CaAu4ZnIn in I-4m2 by hybrid DFT (HSE06) => lowest ω_opt(Γ) (< 0 if imaginary) 24.04 cm⁻¹
ThCdNAs in R-3m by hybrid DFT (HSE06) => lowest ω_opt(Γ) (< 0 if imaginary) 64.41 cm⁻¹
AlSb in P63/mmc, -2% biaxial strain in the (0001) plane by HSEsol => lowest ω_opt(Γ) (< 0 if imaginary) 101.7 cm⁻¹
LiZrRhPb in F-43m by PET-MAD-S 1.6 (machine-learned potential) => lowest ω_opt(Γ) (< 0 if imaginary) 137.5 cm⁻¹, direction-averaged lattice contribution to the thermal conductivity at room temperature 2.941 W m-1 K-1, orientation-averaged phonon thermal conductivity at room temperature for isotopically pure material 2.973 W m-1 K-1
Al4AsP3 in Pmm2 by DFT (PBEsol) => lowest ω_opt(Γ) (< 0 if imaginary) 95.67 cm⁻¹, average high-frequency dielectric constant 8.598, n∞ (orientational average) 2.932
B20 nickel monosilicide, +2.4% uniaxial strain along [111], other dimensions held by PET-OMat-S (machine-learned potential) => lowest ω_opt(Γ) (< 0 if imaginary) 109.6 cm⁻¹
SrNiF6 in R-3m, at 12 GPa by PET-OMAD-S (machine-learned potential) => lowest ω_opt(Γ) (< 0 if imaginary) -91.46 cm⁻¹
AuCuIn4 in P4/mmm, +1% biaxial strain in the (110) plane, other dimensions held by PET-MAD-S 1.6 (machine-learned potential) => lowest ω_opt(Γ) (< 0 if imaginary) 54.48 cm⁻¹
TiPdAl in P63/mmc by PET-OMAD-S (machine-learned potential) => lowest ω_opt(Γ) (< 0 if imaginary) 58.33 cm⁻¹
CdHfO3 (cadmium hafnate) in R-3, +2.4% biaxial strain in the (10-10) plane by DFT (PBEsol) => lowest ω_opt(Γ) (< 0 if imaginary) 92.47 cm⁻¹
Hf4W in I4/m by MACE-MPA-0 (machine-learned potential) => lowest ω_opt(Γ) (< 0 if imaginary) 57.91 cm⁻¹
trigonal Se in P3121, -2.25% biaxial strain in the (10-10) plane, other dimensions held by r2SCAN+D3(BJ) => lowest ω_opt(Γ) (< 0 if imaginary) 116.9 cm⁻¹
CsRbTe in F-43m by PET-MAD-S 1.6 (machine-learned potential) => lowest ω_opt(Γ) (< 0 if imaginary) 63.72 cm⁻¹
YRu2P2 in I4/mmm by SG4 => lowest ω_opt(Γ) (< 0 if imaginary) 117.1 cm⁻¹
Mg2Cd3Se3Te2 in R3m, -2.4% uniaxial strain along [0001] by SevenNet-0 (machine-learned potential) => lowest ω_opt(Γ) (< 0 if imaginary) 22.81 cm⁻¹
Ag5Al in P4/mmm, +0.75% uniaxial strain along [100] by EAM (force field) => lowest ω_opt(Γ) (< 0 if imaginary) 51.37 cm⁻¹
MgAs2O6 in P-31m, -0.8% uniaxial strain along [11-20] by DFT (PBEsol) => lowest ω_opt(Γ) (< 0 if imaginary) 189.2 cm⁻¹
ScGa2AlN4 in P-4m2 by DFT (PBEsol) => lowest ω_opt(Γ) (< 0 if imaginary) 126.4 cm⁻¹, average high-frequency dielectric constant 5.976, n∞ (orientational average) 2.445, birefringence (ne − no) 0.009
rhombohedral perovskite potassium niobium oxide, +2% biaxial strain in the (0001) plane by DFT (PBEsol) => lowest ω_opt(Γ) (< 0 if imaginary) 157.6 cm⁻¹, average high-frequency dielectric constant 5.310, n∞ (orientational average) 2.304, birefringence (ne − no) -0.139; vs experimental value: unstrained KNbO3 (Amm2): electronic permittivity = 4.5 (single crystal, at 1060 nm, square of refractive index at 1.06 um), refractive index = 2.3; unstrained KNbO3 (orthorhombic, Amm2): size of the birefringence = 0.1789 (single crystal, at 532 nm)
LiAgB2Te4 in I-4 by DFT (PBEsol) => lowest ω_opt(Γ) (< 0 if imaginary) 43.53 cm⁻¹, average high-frequency dielectric constant 9.820, n∞ (orientational average) 3.134
A15 V3Sb by hybrid DFT (HSE06) => lowest ω_opt(Γ) (< 0 if imaginary) -70.74 cm⁻¹
BaPtO3 in Cmcm by DFT (r2SCAN) => lowest ω_opt(Γ) (< 0 if imaginary) 81.28 cm⁻¹, direction-averaged lattice contribution to the thermal conductivity at room temperature 23.35 W m-1 K-1, orientation-averaged phonon thermal conductivity at room temperature for isotopically pure material 23.69 W m-1 K-1
GaAl2Sb3 in P3m1 by DFT (PBEsol) => lowest ω_opt(Γ) (< 0 if imaginary) 42.20 cm⁻¹, direction-averaged lattice contribution to the thermal conductivity at room temperature 31.61 W m-1 K-1, lattice thermal conductivity perpendicular to the c axis at room temperature 33.10 W m-1 K-1, κL along the c axis at room temperature 28.62 W m-1 K-1, orientation-averaged phonon thermal conductivity at room temperature for isotopically pure material 32.17 W m-1 K-1
CaRhNi in Imma by PET-OMat-S (machine-learned potential) => lowest ω_opt(Γ) (< 0 if imaginary) 106.1 cm⁻¹